Simulation summary

compound, symmetry, expt., functional, crystal density [g/cc], E_hull (compound itself excluded from the hull) [meV atom⁻¹]
ErAgSe2, "P212121, No. 19", "density = 7.32 g/cm³ (orthorhombic, AgErSe2 type, X-ray density)", r²SCAN, 7.39, 7